Q: What does PBEsol give for a S-on-N substitution in c-boron nitride (defect charge of +1)?
A: The on-site force constant of S (in any direction) is 41.3 eV/Å².

Task: estimate the PBEsol result for a S-on-O substitution in m-hafnium(IV) oxide (threefold O site, neutral, S relaxed off the site).
Answer: on-site force constant of S (softest direction) 6.9 eV/Å², on-site force constant of S (intermediate direction) 11.8 eV/Å² and on-site force constant of S (stiffest direction) 30.0 eV/Å²

Q: What does PBEsol give for a S-on-O substitution in argutite (germanium(IV) oxide) (electrically neutral)?
A: The on-site force constant of S (softest direction) is 6.2 eV/Å², the on-site force constant of S (intermediate direction) is 24.1 eV/Å² and the on-site force constant of S (stiffest direction) is 38.4 eV/Å².

Q: What does PBEsol give for substitutional S in diamond-cubic germanium (+1 charge state with 1 unpaired e⁻) (remark: from a small supercell, whose images affect the defect strongly; the host's gap nearly or wholly closes in this functional; sensitive to a small gap between the defect's levels)?
A: The on-site force constant of S (softest direction) is 4.1 eV/Å², the on-site force constant of S (intermediate direction) is 4.1 eV/Å² and the on-site force constant of S (stiffest direction) is 5.2 eV/Å².

Task: estimate the PBEsol result for a S-on-As substitution in zincblende gallium monoarsenide (F-43m, No. 216) (defect charge of +1).
Answer: on-site force constant of S (in any direction) 6.7 eV/Å²